Crystal; Space group; System; Functional; Remark; Result
MnRh₂Ga₄; P4/mmm, #123; -; PBEsol+DMFT; -; "largest lasting moment of a d shell in the paramagnet 2.309 μB; largest instantaneous moment of a d shell 2.847 μB"
TaMo₃Ge₄Si₄; Pm, #6; -; PBEsol+DMFT; -; "largest lasting moment of a d shell in the paramagnet 0.070 μB; largest instantaneous moment of a d shell 1.724 μB"
tetragonal PbTiO3; P4mm; Ru substituting for Ti, 1 in 8; PBEsol+DMFT; -; "largest lasting moment of a d shell in the paramagnet 1.602 μB; largest instantaneous moment of a d shell 1.993 μB"
ZnCr₂SnO₆; R3, #146; neutral missing Cr atom (v_Cr) (site 2 of 2), supercell of 40 atoms; PBEsol+DMFT; -; "largest lasting moment of a d shell in the paramagnet 2.934 μB; largest instantaneous moment of a d shell 3.077 μB"
Nb₂CrRu(110) surface; P4/mmm, #123; film 4.4 angstroms in thickness; PBEsol+DMFT; -; "largest lasting moment of a d shell in the paramagnet 1.416 μB; largest instantaneous moment of a d shell 2.490 μB; mass enhancement of the quasiparticles 2.015"
Co₂Pt₅Ni₃(100) surface; C2/m, #12; film 8.1 angstroms in thickness; PBEsol+DMFT; -; "largest lasting moment of a d shell in the paramagnet 1.723 μB; largest instantaneous moment of a d shell 1.953 μB; mass enhancement of the quasiparticles 3.123"
YCo2Zn; R3m; (11-20) surface, 6.0 Å film; PBEsol+DMFT; -; "largest lasting moment of a d shell in the paramagnet 0.765 μB; largest instantaneous moment of a d shell 1.552 μB; mass enhancement of the quasiparticles 2.032"
MnCu₃Te₄; P4̄3m, #215; neutral Cu-on-Mn antisite (Cu_Mn), supercell of 32 atoms; PBEsol+DMFT; -; "largest lasting moment of a d shell in the paramagnet 3.391 μB; largest instantaneous moment of a d shell 3.596 μB"
MgFe₆Ge₄; -; thin (0001)-oriented layer, thickness ≈ 13 Å, indices referred to the ordered cell, Pb substituted for the outermost Ge; PBEsol+DMFT; -; "largest lasting moment of a d shell in the paramagnet 1.612 μB; largest instantaneous moment of a d shell 2.244 μB; mass enhancement of the quasiparticles 3.324"
Ta2NbV3N6; P-6; neutral Nb-on-Ta antisite (site 1 of 2), 36-atom cell; PBEsol+DMFT; -; "largest lasting moment of a d shell in the paramagnet 0.111 μB; largest instantaneous moment of a d shell 1.731 μB"
V₃Fe₂; P4/mmm, #123; -; PBEsol+DMFT; -; "largest lasting moment of a d shell in the paramagnet 0.720 μB; largest instantaneous moment of a d shell 1.882 μB; mass enhancement of the quasiparticles 1.691"
Zr₃Ta₂C₅; -; thin (100)-oriented layer, parent-cubic {211} orientation, thickness of about 14 Å, with replacement of the outermost tantalum by molybdenum; PBEsol+DMFT; -; "largest lasting moment of a d shell in the paramagnet 0.119 μB; largest instantaneous moment of a d shell 1.746 μB; mass enhancement of the quasiparticles 1.024"
A15 Nb3Pt; Pm-3n; Ni substituting for Pt, 25% Ni; PBEsol+DMFT; -; "largest lasting moment of a d shell in the paramagnet 0.149 μB; largest instantaneous moment of a d shell 1.739 μB"
Ruddlesden–Popper Sr₃V₂O₇; -; -; PBEsol+DMFT; -; "largest lasting moment of a d shell in the paramagnet 0.433 μB; largest instantaneous moment of a d shell 1.574 μB"
Hf₂Pd₃In; P3̄m1, #164; In-site Al (Al_In), substituted fraction x = 1/6; PBEsol+DMFT; -; "largest lasting moment of a d shell in the paramagnet 0.024 μB; largest instantaneous moment of a d shell 0.827 μB"
Cu2Sb-type MnAlGe; P4/nmm, #129; Mn-site Cu (Cu_Mn), substituted fraction x = 1/8; PBEsol+DMFT; -; "largest lasting moment of a d shell in the paramagnet 2.269 μB; largest instantaneous moment of a d shell 2.774 μB"
Mn2CoAl; F-43m; -; PBEsol+DMFT; -; "largest lasting moment of a d shell in the paramagnet 3.176 μB; largest instantaneous moment of a d shell 3.427 μB"
MnRu2Sn; Fm-3m; -; PBEsol+DMFT; not the ground state; "largest lasting moment of a d shell in the paramagnet 3.454 μB; largest instantaneous moment of a d shell 3.649 μB"
CoCrAs₂(100) surface; Pmn2₁, #31; film 10.4 angstroms in thickness; PBEsol+DMFT; -; "largest lasting moment of a d shell in the paramagnet 3.659 μB; largest instantaneous moment of a d shell 3.859 μB"
Co₂PtCu₅; Cmmm, #65; -; PBEsol+DMFT; -; "largest lasting moment of a d shell in the paramagnet 1.622 μB; largest instantaneous moment of a d shell 1.834 μB"
ordered MnP₀.₅As₀.₅; Pmn2₁, #31; neutral P-on-Mn antisite (P_Mn) (site 2 of 2), supercell of 32 atoms; PBEsol+DMFT; -; "largest lasting moment of a d shell in the paramagnet 1.750 μB; largest instantaneous moment of a d shell 2.442 μB"
Cu₂CrS₄; I4̄2m, #121; -; PBEsol+DMFT; -; "largest lasting moment of a d shell in the paramagnet 0.003 μB; largest instantaneous moment of a d shell 1.848 μB"
Mo₃FeS₄; P1̄, #2; -; PBEsol+DMFT; -; "largest lasting moment of a d shell in the paramagnet 3.024 μB; largest instantaneous moment of a d shell 3.122 μB"
Mn₂Fe₃Pd(010) surface; C2/m, #12; film 3.5 angstroms in thickness; PBEsol+DMFT; -; "largest lasting moment of a d shell in the paramagnet 3.765 μB; largest instantaneous moment of a d shell 3.868 μB"
isoferroplatinum (FePt₃); -; Fe-site Zr (Zr_Fe), substituted fraction x = 1/8; PBEsol+DMFT; not the ground state; "largest lasting moment of a d shell in the paramagnet 2.949 μB; largest instantaneous moment of a d shell 3.084 μB"
CuPtF₆; P3̄1c, #163; neutral native Cu interstitial (Cuᵢ), supercell of 48 atoms; PBEsol+DMFT; -; "largest lasting moment of a d shell in the paramagnet 0.946 μB; largest instantaneous moment of a d shell 0.989 μB"
L12 MnNi3; Pm-3m; -; PBEsol+DMFT; -; "largest lasting moment of a d shell in the paramagnet 3.445 μB; largest instantaneous moment of a d shell 3.623 μB"
Fe₄Pt₃Ni; P4/mmm, #123; Pt-site Cu (Cu_Pt) (site 2 of 2), x_Cu = 16.7%; PBEsol+DMFT; -; "largest lasting moment of a d shell in the paramagnet 2.586 μB; largest instantaneous moment of a d shell 2.807 μB"
Mo₇CrN₈; P3m1, #156; Mo-site Bi (Bi_Mo) (site 3 of 3), substituted fraction x = 1/14; PBEsol+DMFT; -; "largest lasting moment of a d shell in the paramagnet 1.100 μB; largest instantaneous moment of a d shell 2.145 μB"
Fe₂Co₃Pt; P4/mmm, #123; neutral missing Pt atom (v_Pt), supercell of 24 atoms; PBEsol+DMFT; -; "largest lasting moment of a d shell in the paramagnet 2.582 μB; largest instantaneous moment of a d shell 2.799 μB"
Sr3LaFe4O12; Im-3m; -; PBEsol+DMFT; -; "largest lasting moment of a d shell in the paramagnet 3.905 μB; largest instantaneous moment of a d shell 4.043 μB"
CrNbCN; R3m, #160; neutral Nb-on-Cr antisite (Nb_Cr), supercell of 28 atoms; PBEsol+DMFT; -; "largest lasting moment of a d shell in the paramagnet 1.406 μB; largest instantaneous moment of a d shell 2.288 μB"